With PBE+D3(BJ), we obtain for a 2D sheet of monoclinic SnSSe (Cm, #8) (1 ML) (remark: doubtful) an E<sub>vac</sub> − E<sub>VBM</sub> of 6.12 eV.

Calculations on the (0 1 0) surface of orthorhombic CdHgZnTe<sub>3</sub> (Imm2, #44) (4.5 Å slab) with DFT-PBEsol yield an E<sub>vac</sub> − E<sub>VBM</sub> of 5.17 eV.

With DFT-PBE, we obtain for a sheet of Ge10SiCP12 an E<sub>vac</sub> − E<sub>VBM</sub> of 5.54 eV.

With revPBE+D3(BJ), we obtain for a (010)-oriented slab of SrCl<sub>2</sub> (around 13 angstroms thick, outermost chlorine swapped out for bromine) an E<sub>vac</sub> − E<sub>VBM</sub> of 7.09 eV.

Calculations on an ultrathin sheet of BiIr2NbS8 (bismuth iridium niobium sulfide) with DFT (LDA) (remark: doubtful) yield an E<sub>vac</sub> − E<sub>VBM</sub> of 6.00 eV.

Calculations on a (110)-oriented slab of MgSiN<sub>2</sub> (~10 Å thick, indexed on the ordered crystal's axes, outermost Mg replaced by Hg) with DFT-r2SCAN yield an E<sub>vac</sub> − E<sub>VBM</sub> of 5.79 eV.

With DFT-PBEsol, we obtain for the (11-20) surface of trigonal CdHgS<sub>2</sub> (P3m1, #156) (6.2 Å slab) an E<sub>vac</sub> − E<sub>VBM</sub> of 5.94 eV.

With DFT-PBE, we obtain for the (0 0 1) surface of orthorhombic YSc<sub>2</sub>N<sub>3</sub> (Cmcm, #63) (7.0 Å slab) an E<sub>vac</sub> − E<sub>VBM</sub> of 3.32 eV.